{"compound": "ordered SnS0.4Se0.4Te0.2", "space_group": "R3m", "system": "+1.6% biaxial strain in the (10-10) plane", "method": "MACE-MPA-0 (machine-learned potential)", "volume [A^3/atom]": 28.0}